DFT results

compound	space group	system	method	result
monoclinic InGaN2	Cm	under uniaxial strain of -0.5% in the [010] direction	GFN1-xTB (tight binding)	strain-induced change in total energy 0.114 meV/atom; applied uniaxial stress (σ > 0 for tension) -0.517 GPa
tetragonal K4HI3	P4/mmm	-	r²SCAN	hole eff. mass (directional harmonic avg.) 8.995 m0
monoclinic Cd5PbS6	Cm	-	GGA-PBE	ΔE_f -0.57 eV per atom
tetragonal HfZr2SiO8	P-42m	pressure: 7.5 GPa	GGA-PBEsol	atomic volume 10.1 A^3/atom